Calculated properties

- amorphous InGaZnO4 of low density (4.75 g/cm³), O atom (bonded to 1 In and 2 Ga; 3.83 Å from the defect) at interstitial H (charge -1; as a hydroxyl; nearest metals In at 2.5 Å, Zn at 2.7 Å, Zn at 2.7 Å, In at 3.6 Å and Ga at 3.6 Å): r2SCAN (remark: not checked against measurements; a learned potential made the glass; metals trap two of the electrons, and in HSE06 such forms are almost never as stable as charge +1; without the cell's charged background, about 0.2 eV higher per unit of positive charge; with the core hole its sign may differ) initial-state oxygen 1s core-electron binding energy minus its mean value in the film without defects -0.18 eV, O 1s BE shift (initial state only, same atom, defective minus pristine) -0.04 eV